Simulation summary

monoclinic Ni-Pd-Ag compound Ni3PdAg (space group C2/c)
functional: PBEsol
remark: doubtful: it relaxed to a cell whose proportions differ from the given one's by over 8%
energy relative to the composition-weighted average of Pd4Ag and Ni4Ag in their Immm forms: 37.88 meV per atom
Voigt-Reuss-Hill Poisson ratio ν_VRH: 0.341
longitudinal sound speed in the polycrystalline material: 5.167 km/s
transverse sound velocity v_t of the polycrystalline aggregate: 2.537 km/s
Debye temperature Θ_D from the average sound velocity: 365.0 K